According to optB88-vdW, a neutral sodium vacancy in Na2SrO2 (P-3m1) (45-atom cell, from the pure elements) (remark: doubtful: it includes the strain energy of another functional's geometry) has an energy of formation of 2.51 eV. According to mTASK, BiTeSe4 (P2/m) has a mean density of states in a window of roughly ±0.2 eV centred on EF of 0.519 states/eV per atom. According to PBEsol, CsAgRuBr3Cl3 (P1) has a maximum local spin moment of 1.168 Bohr magnetons and a formation energy referenced to the P312 phases of CsAgRuCl6 and CsAgRuBr6 of -1.042 meV/atom. At the rVV10+SOC level, zirconium replacing calcium in CaRhAl5 (P4/mmm) (1 in 4) (remark: doubtful: it includes the strain energy of another functional's geometry) shows a substitution energy E_sub of -1.33 eV. At the PBEsol level, Y5SbBi4 (I4/m) shows a mean density of states in a window of roughly ±0.2 eV centred on EF of 0.159 states/eV per atom. According to HSE06, the (100) surface of HgZn2Te3 (I-4m2) (6.6 Å film) has a theoretical VBM–CBM gap of 2.02 eV. According to MACE-MPA-0 (machine-learned potential), ordered K2.5Li0.5Sb (R-3m) has a stiffness matrix element C44 of 3.29 GPa and a Poisson's ratio (Voigt–Reuss–Hill average) of 0.314. According to PBEsol, PdIn3 (Cmcm) has a volume per atom of 21.0 Å³/atom. At the vdW-DF3-opt2 level, Au4CuGa(010) surface (Cmmm) (5.4 Å film) (remark: doubtful: it includes the strain energy of another functional's geometry) shows an E_surf of 1.07 J/m2. According to r2SCAN, GdPd2Si (Pnma) has a mean density of states in a window of roughly ±0.4 eV centred on EF of 0.397 states/eV per atom, a spin polarization P close to the Fermi level of 10.67 %, a GH of 48.29 GPa, an aggregate Young's modulus Y (VRH) of 129.1 GPa, a maximum local spin moment of 7.121 Bohr magnetons and a Poisson's ratio (Voigt–Reuss–Hill average) of 0.337. According to r2SCAN, ScHfZr2(001) surface (Pnma) (6.4 Å film) has a mean density of states in a window of roughly ±0.2 eV centred on EF of 1.015 states/eV per atom. According to PBEsol, Zr2Ti2CrN5 (R3m) has a mean density of states in a window of roughly ±0.4 eV centred on EF of 0.369 states/eV per atom, a spin polarization P close to the Fermi level of -4.09 % and a maximum local spin moment of 1.907 Bohr magnetons. According to r2SCAN, a neutral platinum vacancy (next to 4 Cu and 4 Pt) in Ba2Pt5Cu5 (Pmmm) (24-atom cell, from the pure elements) has an energy of formation of 1.90 eV. According to SevenNet-0 (machine-learned potential), Ni5Ga6 (Immm) has a GH of 26.80 GPa, an aggregate Young's modulus Y (VRH) of 75.67 GPa, a Poisson's ratio (Voigt–Reuss–Hill average) of 0.412, a polycrystalline longitudinal elastic wave velocity vl of 4.656 km/s, an isotropic aggregate VS of 1.803 km/s and an elastic Debye temperature θD of 258.6 K. At the r2SCAN+SOC level, Ti4RuAlN2(11-20) surface (P-6m2) (4.4 Å film) shows an E_vac − EF of 3.70 eV. According to HSE06, a neutral Se vacancy in a sheet of Hf3Se2 (20-atom cell) (remark: doubtful) has an E_vac − EF of 3.82 eV.